First-principles data

[r2SCAN on r2SCAN+rVV10 geometries] adsorbate-free Mo (110) facet, surface Mo atom (bonded to 10 Mo, and to F of the adsorbate; level with the adsorbate-free surface's top heavy atom; one of 9 alike) beside reacted MoF6 (split into F4Mo (on Mo) and 2 × F (on Mo)), coverage 0.89 per nm² (remark: other products may be lower): ground-state partial charge on Mo from Bader analysis = 0.15 e, net Bader charge of the core-ionized molybdenum atom, core-hole charge included = -0.26 e, spread of the Mo 3d5/2 initial-state shifts across like atoms (highest minus lowest) = 0.31 eV
[r²SCAN] Ru (P63/mmc), Mo on Ru's site at the coherent twin boundary on (10-12): q_Bader(Mo), tighter site in the fault plane = 0.83 e, Mo nearest-neighbor distance, tighter site in the fault plane = 2.526 Å, Bader charge of Mo far from the fault = 0.85 e, shortest bond length of Mo in the bulk-like region away from the fault = 2.644 Å, relaxation volume at a bulk-like site far from the fault plane = 1.9 Å³
[r2SCAN+rVV10] individual Mo atom on a free-standing 1H-MoS2 monolayer in which O occupies one S site of the upper S plane, where it lands from above: Bader charge on the Mo atom = 1.04 e, m_Hirshfeld(Mo) = 2.74 μB, net spin magnetization = 4 μB, d_min(Mo–O) = 2.10 Å, d_min(Mo–S) = 2.25 Å, d_min(Mo-Mo) = 2.65 Å
[r²SCAN] interstitial Mo atom in organosilicate glass (SiCOH) with one methyl per three Si atoms, charge +1, mean over cells (remark: the glass is a bond-switching model): Bader net charge qB of Mo at the initial site of the migration path = 0.88 e, initial-state total magnetic moment for migration = 5 μB, nearest-neighbour distance of Mo in the initial state of migration = 2.24 Å, E_strain(IS) of the amorphous host, migration = 0.50 eV
[r²SCAN] amorphous Al2O3 film with Mo(110) top and bottom electrodes and 6.2 × 10¹⁴ cm⁻² of extra oxygen, Mo atom (bonded to 3 O at 2.09 to 2.14 Å and 4 Mo at 2.72 to 3.20 Å; in the electrode's outer plane) in a stack (remark: one small model of the interface; the stack has a lower, rebuilt form): Bader partial charge q of molybdenum (ground state) = 0.73 e
[r²SCAN] Ta4N3 (I4/mmm), interstitial Mo, an ordered alloy: Bader charge on Mo = -0.21 e, Mo magnetic moment = 0.0 μB, defect relaxation volume = 19.1 Å³, d_min(Mo-N) = 2.30 Å, d_min(Mo-Ta) = 2.36 Å
[r²SCAN] interstitial Mo in amorphous AlN, charge +3, mean over cells' lowest sites (remark: a learned potential made the glass): Bader charge on the Mo atom = 1.26 e, net spin magnetization = 1.7 μB
[r²SCAN] interstitial Mo in amorphous W36Si14N50, relaxed from the largest voids, mean over sites (remark: a learned potential made the glass): atoms-in-molecules (AIM) charge on Mo at the saddle of the easiest diffusion jump = 1.26 e, Bader volume of Mo at the saddle point of the lowest-barrier hop = 15.0 Å³, on-site magnetic moment of molybdenum at the saddle point of the lowest-activation-energy hop = 0.6 μB, nearest-neighbour distance of Mo at the saddle point of the lowest-barrier hop = 2.01 Å
[r2SCAN on r2SCAN+rVV10 geometries] hydroxylated bixbyite In2O3(111), with 3.4 bridging OH per nm², Mo atom (in ClMoO2; bonded to 2 O and Cl, and to O of the surface) of the adsorbed product of the step O-H* + MoO2Cl2 → O-MoO2Cl* + HCl, coverage 0.56 per nm² (remark: the product may have lower forms; less sure, as electrons probably drifted into a level that the hole pulls down): net Bader charge of the core-ionized molybdenum atom, core-hole charge included = 2.23 e, extra electrons in the adsorbate's Bader volumes with the core hole relative to the ground state (overestimate of charge transfer) = 0.66
[r²SCAN] NbC (Fm-3m), Mo_Nb: Bader charge on Mo = 1.43 e, Mo magnetic moment = 0.0 μB, defect relaxation volume = -1.7 Å³, d_min(Mo-C) = 2.17 Å
[r2SCAN+rVV10] one Mo atom on free-standing monolayer 1H-MoSe2 with a vacancy of one Mo and three of its Se neighbours (cut from the upper face), where it lands from above: Bader charge on the Mo atom = 0.80 e, m_Hirshfeld(Mo) = 0.00 μB, net spin magnetization = 0 μB, d_min(Mo–Se) = 2.48 Å, d_min(Mo-Mo) = 2.64 Å
[r2SCAN on r2SCAN+rVV10 geometries] adsorbate-free Ir (111) facet, Mo atom (in ClMoO2; bonded to 2 O and Cl, and to Ir of the surface) of the adsorbed product of the step MoO2Cl2 → MoO2Cl* + Cl*, coverage 0.98 per nm² (remark: the product may have lower forms): ground-state partial charge on Mo from Bader analysis = 2.00 e, net Bader charge of the core-ionized molybdenum atom, core-hole charge included = 1.55 e, extra electrons in the adsorbate's Bader volumes with the core hole relative to the ground state (overestimate of charge transfer) = 1.17
[r2SCAN on r2SCAN+rVV10 geometries] bare GaAs(110), Mo atom (in ClMoO2; bonded to 2 O and Cl, and to As of the surface) of the adsorbed product of the step MoO2Cl2 → MoO2Cl* + Cl*, coverage 0.74 per nm² (remark: the product may have lower forms; less sure, as electrons probably drifted into a level that the hole pulls down): net Bader charge of the core-ionized molybdenum atom, core-hole charge included = 1.67 e, extra electrons in the adsorbate's Bader volumes with the core hole relative to the ground state (overestimate of charge transfer) = 0.98
[r2SCAN on r2SCAN+rVV10 geometries] clean (100) facet of the cubic polymorph of TaN (distorted structure), Mo atom (bonded to 6 F, and to N of the surface) of intact adsorbed MoF6, coverage 0.65 per nm² (remark: the thin slab distorts; the surface is metastable, as it has a lower form; at best metastable, as a reacted form is lower): ground-state partial charge on Mo from Bader analysis = 2.13 e, net Bader charge of the core-ionized molybdenum atom, core-hole charge included = 1.79 e, extra electrons in the adsorbate's Bader volumes with the core hole relative to the ground state (overestimate of charge transfer) = 1.17
[r²SCAN] 2H-MoS2 (P63/mmc), P_S, 2H polytype, at the measured lattice, charge -1: average partial charge from Bader analysis of 3 molybdenum atoms 2.4 Å away from the defect center = 1.15 e, average partial charge from Bader analysis of 7 sulfur atoms 3.2 Å away from the defect center = -0.64 e, average partial charge from Bader analysis of 3 sulfur atoms 3.5 Å away from the defect center = -0.62 e, average partial charge from Bader analysis of 2 molybdenum atoms 4.0 Å away from the defect center = 1.24 e, average partial charge from Bader analysis of 4 sulfur atoms 4.5 Å away from the defect center = -0.64 e
[r2SCAN on r2SCAN+rVV10 geometries] zinc-blende ZnS(110), with one H2S for each top Zn, a third of them split into SH and H, Mo atom (in ClMoO2; bonded to 2 O and Cl, and to S of the surface) of the adsorbed product of the step S-H* + MoO2Cl2 → S-MoO2Cl* + HCl, coverage 0.82 per nm² (remark: the surface is metastable, as it has a lower form; the product may have lower forms; less sure, as electrons probably drifted into a level that the hole pulls down): net Bader charge of the core-ionized molybdenum atom, core-hole charge included = 1.94 e, extra electrons in the adsorbate's Bader volumes with the core hole relative to the ground state (overestimate of charge transfer) = 0.68